IrCo3GeSi3 (Pm), on the lattice of IrPt3GeSi3 / GGA-PBEsol / mean distance to the nearest neighbour: 2.402 Å / mean distance from the Co site to its 10 nearest neighbours: 2.674 Å
Fe6PdNi (P4/mmm) / EAM (force field) (remark: doubtful: it relaxed to a cell whose proportions differ from the given one's by over 8%) / elastic constant C44: 108.4 GPa / Poisson's ratio (Hill average): 0.325 / longitudinal speed of sound in a polycrystal: 5.498 km/s / transverse speed of sound in a polycrystal: 2.801 km/s / elastic Debye temperature: 408.2 K